Simulation summary

DFT-PBEsol predicts that HfCdZn (space group P4/nmm) (remark: without LO-TO splitting) has a highest Γ-point phonon frequency of 167 cm-1.
DFT-r2SCAN predicts that W2RuAl (space group Cmmm) has a mass per unit volume of 13.77 g/cm^3, a mean nearest-neighbor separation of 2.617 Å, a unit-cell parameter a of 5.234 Å, a lattice parameter b of 8.287 Å, a cell length c of 2.757 Å and a mean distance d_avg of the 12 nearest atoms from the Al site of 2.770 Å.
DFT-r2SCAN predicts that NbPt6Sn (space group P4/mmm) has a room-temperature resistivity of 68.2 μΩ-cm.
DFT-HSE06 gives NbMo3 (space group Fm-3m) an average volume per atom of 15.9 Å^3/atom.
DFT-r2SCAN predicts that Mg3CdO4 (space group P4/nmm) has a hole effective mass (harmonic mean over directions) of 0.660 m0.
DFT-r2SCAN predicts that GeSiCSn (space group R3m) has a unit-cell parameter a of 3.735 Å, a cell length c of 18.38 Å, a mass per unit volume of 5.191 g/cm^3 and a mean nearest-neighbor separation of 2.096 Å.
DFT (LDA) predicts that Ga3AlBAs5 (space group Imm2) has a formation energy per atom of -0.17 eV per atom.
PET-MAD-S 1.6+D3(BJ) (machine-learned potential) gives CdZn2Se3 (space group Imm2) a lattice thermal conductivity (κ_xx + κ_yy + κ_zz)/3 at 300 K of 8.042 W m⁻¹ K⁻¹ and an orientation-averaged phonon thermal conductivity at 300 K for isotopically pure material of 8.298 W m⁻¹ K⁻¹.
DFT-HSE06 gives Pb2SrHf2O7 (space group I4/mmm) an average volume per atom of 14.8 Å^3/atom.
N12 gives FrCs3Cl4 (space group Cmmm) an electron effective mass m* of 0.42 m0.
DFT-HSE06 predicts that RbErTe2 (space group R-3m) has a magnetic moment of 0.75 Bohr magnetons per atom.
DFT-PBEsol predicts that RbK4AuSb2 (space group R-3m) (remark: doubtful) has a total (electronic + ionic) dielectric constant of 14.5.